Computed values

PET-OMAD-S+D3(BJ) (machine-learned potential) gives ringwoodite (Mg₂SiO₄) (uniaxial strain ∥ [001]: +2%, transverse dimensions constant) an elastic strain energy of 3.651 meV per atom and a σ_uniaxial (tensile > 0) of 6.123 GPa. rigid-ion Morse (force field) predicts that BaSrTi2O6 in Amm2 (+3% uniaxial strain along [010], other dimensions held) (remark: doubtful) has an elastic strain energy of 7.442 meV per atom and a σ_uniaxial (tensile > 0) of 6.083 GPa. PET-OMat-S+D3(BJ) (machine-learned potential) predicts that tetragonal ordered Zn₀.₅Hg₀.₅I₂ in P4̄m2 (biaxially strained by -2.4% in the (001) plane) has an elastic strain energy of 3.910 meV per atom and an average in-plane normal stress (+ tensile, − compressive) of -0.716 GPa. PET-MAD-S 1.6 (machine-learned potential) gives antifluorite Li₂O (biaxially strained by -1% in the (111) plane) an elastic strain energy of 1.095 meV per atom and an average in-plane normal stress (+ tensile, − compressive) of -2.224 GPa. PET-OMat-S (machine-learned potential) predicts that full-Heusler TiFe₂Sn (-2.4% biaxial strain parallel to (001), zero out-of-plane strain) has an elastic strain energy of 21.97 meV per atom and an average in-plane normal stress (+ tensile, − compressive) of -11.28 GPa. Vashishta (force field) predicts that zinc-blende InP (biaxially strained by -1.5% in the (001) plane) has an elastic strain energy of 3.472 meV per atom and an average in-plane normal stress (+ tensile, − compressive) of -1.485 GPa. PET-MAD-S 1.6 (machine-learned potential) predicts that triclinic SiO₂ in P1 (biaxially strained by +1% in the (001) plane) has an elastic strain energy of 1.076 meV per atom and an average in-plane normal stress (+ tensile, − compressive) of 1.027 GPa. PET-MAD-S 1.6 (machine-learned potential) predicts that orthorhombic ordered Sn₀.₅Ge₀.₅ in F222 (biaxially strained by -2.4% in the (100) plane) has an elastic strain energy of 9.846 meV per atom and an average in-plane normal stress (+ tensile, − compressive) of -2.847 GPa. GFN1-xTB (tight binding) predicts that trigonal indium gallium aluminum arsenide InGaAlAs₃ in P3m1 (uniaxial strain ∥ [112̄0]: +1.5%, transverse dimensions constant) has an elastic strain energy of 1.532 meV per atom and a σ_uniaxial (tensile > 0) of 1.363 GPa. SevenNet-0 (machine-learned potential) predicts that InAlAsSb in P3m1 (-0.75% biaxial strain in the (10-10) plane) has an elastic strain energy of 0.773 meV per atom and an average in-plane normal stress (+ tensile, − compressive) of -0.558 GPa. LDA gives SnSiGe2 in P-4m2 (-1% uniaxial strain along [100]) an elastic strain energy of 0.905 meV per atom and a σ_uniaxial (tensile > 0) of -1.154 GPa. PBE gives tetragonal strontium tin oxide SrSnO₃ in P4/mbm (+1.6% biaxial strain parallel to (001), zero out-of-plane strain) an elastic strain energy of 6.077 meV per atom and an average in-plane normal stress (+ tensile, − compressive) of 4.527 GPa. PET-MAD-S 1.6 (machine-learned potential) predicts that trigonal hafnium zirconium niobium nitride HfZrNbN₃ in P3m1 (biaxially strained by +3.6% in the (101̄0) plane) has an elastic strain energy of 32.84 meV per atom and an average in-plane normal stress (+ tensile, − compressive) of 12.40 GPa. PBE gives cubic strontium calcium titanium oxide Sr₇CaTi₈O₂₄ in Pm3̄m (+1% biaxial strain parallel to (111), zero out-of-plane strain) an elastic strain energy of 2.721 meV per atom and an average in-plane normal stress (+ tensile, − compressive) of 3.882 GPa. PBEsol predicts that Fe5Co3Pt2 in P4/mmm (-3% biaxial strain in the (001) plane, other dimensions held) (remark: doubtful) has an elastic strain energy of 32.85 meV per atom. rev-vdW-DF2 gives tetragonal AlPS₄ in P4̄2c (biaxially strained by +2% in the (001) plane) an elastic strain energy of 3.561 meV per atom and an average in-plane normal stress (+ tensile, − compressive) of 1.181 GPa. SevenNet-l3i5 (machine-learned potential) predicts that hexagonal CaCdGeP₂ in P6₃mc (-1% [112̄0] uniaxial strain) has an elastic strain energy of 0.316 meV per atom and a σ_uniaxial (tensile > 0) of -0.432 GPa. PBEsol gives Rh2O3(III)-type In₂O₃ (strained +2.25% in shear between [100] and [001]) an elastic strain energy of 1.441 meV per atom and a shearing stress (τ) of 1.657 GPa. r2SCAN gives inverse perovskite Ti₃InN (uniaxial strain ∥ [110]: +2.25%, transverse dimensions constant) an elastic strain energy of 3.169 meV per atom and a σ_uniaxial (tensile > 0) of 3.386 GPa. SevenNet-l3i5 (machine-learned potential) predicts that Ba2SrTi3O9 in Cmmm (+2.4% uniaxial strain along [100]) has an elastic strain energy of 5.628 meV per atom and a σ_uniaxial (tensile > 0) of 5.815 GPa. MACE-MPA-0 (machine-learned potential) predicts that orthorhombic chromium titanium zirconium nitride CrTiZrN₃ in Imm2 (+1% biaxial strain parallel to (001), zero out-of-plane strain) has an elastic strain energy of 2.996 meV per atom and an average in-plane normal stress (+ tensile, − compressive) of 4.552 GPa. MACE-MPA-0 (machine-learned potential) gives HT-LiCoO₂ (biaxially strained by +2% in the (0001) plane) an elastic strain energy of 6.917 meV per atom and an average in-plane normal stress (+ tensile, − compressive) of 6.092 GPa. r2SCAN predicts that trigonal Si₃Ge₂Sn in P3m1 (biaxially strained by +1% in the (0001) plane) has an elastic strain energy of 2.405 meV per atom and an average in-plane normal stress (+ tensile, − compressive) of 1.729 GPa. PBE gives TaVN2 in P-6m2 (-1.2% biaxial strain in the (10-10) plane) an elastic strain energy of 7.170 meV per atom and an average in-plane normal stress (+ tensile, − compressive) of -9.669 GPa. optB88-vdW predicts that trigonal ordered HfS₀.₅Se₁.₅ in P3m1 (-1.5% biaxial strain parallel to (0001), zero out-of-plane strain) has an elastic strain energy of 5.399 meV per atom and an average in-plane normal stress (+ tensile, − compressive) of -2.399 GPa. PBE gives trigonal ordered Ga₀.₅Al₀.₅N in P3m1 (biaxially strained by +3% in the (0001) plane) an elastic strain energy of 24.62 meV per atom and an average in-plane normal stress (+ tensile, − compressive) of 11.28 GPa. PBEsol predicts that Rb4GaVF12 in P-3m1 (-1.5% uniaxial strain along [0001]) has an elastic strain energy of 0.154 meV per atom and a σ_uniaxial (tensile > 0) of -0.189 GPa. MACE-MPA-0 (machine-learned potential) gives tetragonal lead titanium tin oxide Pb₂TiSnO₆ in I4mm (biaxially strained by +1% in the (001) plane) an elastic strain energy of 1.753 meV per atom and an average in-plane normal stress (+ tensile, − compressive) of 1.863 GPa. rigid-ion Morse (force field) gives GeSiO4 in C2 (+1.5% biaxial strain in the (001) plane, other dimensions held) an elastic strain energy of 3.466 meV per atom and an average in-plane normal stress (+ tensile, − compressive) of 2.093 GPa. PBE gives monoclinic BaZnOSe in Pm (+3% biaxial strain parallel to (001), zero out-of-plane strain) (remark: doubtful) an elastic strain energy of 11.26 meV per atom. PBEsol gives tetragonal ordered PbS₀.₂₅Se₀.₇₅ in P4/mmm (-4.5% [001] uniaxial strain) (remark: doubtful) an elastic strain energy of 29.75 meV per atom. PET-OMat-S (machine-learned potential) predicts that trigonal TaVCN in P31m (+1.5% [112̄0] uniaxial strain) has an elastic strain energy of 3.498 meV per atom and a σ_uniaxial (tensile > 0) of 7.355 GPa.